First-principles data

[DFT (r2SCAN)] BaCu11 (I41/amd), slab: large: r²SCAN adsorption energy of H = -0.50 eV, *CH3 adsorption energy ΔE from r2SCAN = 0.38 eV, r²SCAN adsorption energy difference ΔE_H − ΔE_CH3 = -0.88 eV
[DFT (r2SCAN)] (01-12) Co4Ge3As surface (R3): r²SCAN adsorption energy of H = -0.26 eV, r²SCAN adsorption energy of S = -0.96 eV, E_ads(H) − E_ads(S) (r2SCAN) = 0.70 eV
[DFT (r2SCAN)] (131) MgZr2Ta3C6 surface (C2/m): r²SCAN adsorption energy of H = -0.53 eV, r²SCAN adsorption energy of S = -1.42 eV, E_ads(H) − E_ads(S) (r2SCAN) = 0.90 eV
[DFT (r2SCAN)] (0001) TiNb3S6 surface (P6322), slab: large: r²SCAN adsorption energy of H = -0.41 eV
[DFT (r2SCAN)] (001) Ir10Au16Be14Zn4Al surface (I4/m), slab: large: r²SCAN adsorption energy of H = -0.02 eV, r²SCAN adsorption energy of O = 1.48 eV, E_ads(H) − E_ads(O) (r2SCAN) = -1.50 eV
[DFT (r2SCAN)] (101) PtBe surface (P4/mmm), slab: large: r²SCAN adsorption energy of H = -0.46 eV, r²SCAN adsorption energy of S = -1.61 eV, E_ads(H) − E_ads(S) (r2SCAN) = 1.15 eV
[DFT (r2SCAN)] (001) Ta3Au surface (P4/nmm), slab: large: r²SCAN adsorption energy of H = -0.07 eV
[DFT (r2SCAN)] Ni2GeSi (P21/m), slab: large (remark: −0.24 eV on another face): r²SCAN adsorption energy of H = -0.61 eV
[DFT (r2SCAN)] (001) Hf3Zr4Pd4 surface (P4/nmm), slab: large: r²SCAN adsorption energy of H = -0.27 eV
[DFT (r2SCAN)] IrGe (Pnma), (011) surface, slab: large: r²SCAN adsorption energy of H = -0.59 eV, *OOH adsorption energy ΔE from r2SCAN = 3.26 eV, r²SCAN adsorption energy difference ΔE_H − ΔE_OOH = -3.84 eV
[DFT (r2SCAN)] Mg2Cu3Ge (P4132), slab: large: r²SCAN adsorption energy of H = -0.53 eV
[DFT (r2SCAN)] (010) Cu2As2TeSe surface (Pmn21), slab: large: r²SCAN adsorption energy of H = 0.63 eV
[DFT (r2SCAN)] (001) Cu3O surface (I-4m2): r²SCAN adsorption energy of H = 0.60 eV
[DFT (r2SCAN)] Zr16Te31 (P3m1), (0001) surface, slab: large: r²SCAN adsorption energy of H = -0.47 eV, r²SCAN adsorption energy of N = -2.82 eV, E_ads(H) − E_ads(N) (r2SCAN) = 2.34 eV
[DFT (r2SCAN)] (0001) Pd9B surface (P-31m), slab: large: r²SCAN adsorption energy of H = -0.77 eV, r²SCAN adsorption energy of O = 0.91 eV, E_ads(H) − E_ads(O) (r2SCAN) = -1.68 eV
[DFT (r2SCAN)] CuSe (Cmcm), (001) surface: r²SCAN adsorption energy of H = -0.06 eV, *CO adsorption energy ΔE from r2SCAN = -0.53 eV, r²SCAN adsorption energy difference ΔE_H − ΔE_CO = 0.46 eV